{"formula": "Cd2TiSiO6", "sg": "Fm-3m, cubic", "xc": "PW91", "E_f [eV atom⁻¹]": -2.07}
{"formula": "Ni4SiGe3", "sg": "Pm, monoclinic", "case": "-1% uniaxial strain along [010]", "xc": "PBEsol", "mean atomic volume [Å3/atom]": 12.8}
{"formula": "Sr2HfPbO6", "sg": "I4/m", "xc": "revPBE", "computed minimum direct energy gap [eV]": 2.243}
{"formula": "Ti6CN5", "sg": "C2/m, monoclinic", "case": "+0.75% biaxial strain in the (100) plane", "xc": "PBE", "mean atomic volume [Å3/atom]": 9.8}
{"formula": "C54 titanium digermanide", "case": "-2.25% biaxial strain in the (001) plane", "xc": "PET-OMat-S (machine-learned potential)", "strain energy per atom [meV per atom]": 10.51, "average in-plane stress (tensile positive) [GPa]": -4.828}
{"formula": "Heusler Co2MnSb", "sg": "Fm-3m", "xc": "LDA", "max. atomic spin moment ms [μ_B]": 3.190, "Hill-averaged Poisson ratio": 0.400, "longitudinal wave speed cL in a polycrystal [km s⁻¹]": 5.119, "shear sound speed (polycrystalline) [km s⁻¹]": 2.093, "elastic Debye temperature θD [K]": 303.6}
{"formula": "CaZn2P2", "sg": "P-3m1, trigonal", "case": "-1.5% biaxial strain in the (11-20) plane", "xc": "PBEsol", "direction-averaged hole mass mh (harmonic mean) [m_e]": 0.221, "strain energy per atom [meV per atom]": 4.611, "average in-plane stress (tensile positive) [GPa]": -2.560}
{"formula": "BiSbSe3", "sg": "R3m", "xc": "r2SCAN+rVV10", "mean atomic volume [Å3/atom]": 28.1}
{"formula": "In2Ga3Sb5", "sg": "I-4m2", "case": "+2.4% biaxial strain in the (001) plane", "xc": "PBEsol", "mean atomic volume [Å3/atom]": 31.5}
{"formula": "Rb4GaVF12", "sg": "P-3m1, trigonal", "xc": "PBEsol", "remark": "doubtful", "direction-averaged hole mass mh (harmonic mean) [m_e]": 6.411}
{"formula": "Ti3SiO8", "sg": "Cmmm, orthorhombic", "case": "+3.6% shear strain between [010] and [100]", "xc": "PBEsol", "remark": "doubtful", "electron band mass [m_e]": 1.07}
{"formula": "Rb4ZrSe4", "sg": "P-43m, cubic", "xc": "PBEsol", "electron band mass [m_e]": 0.44}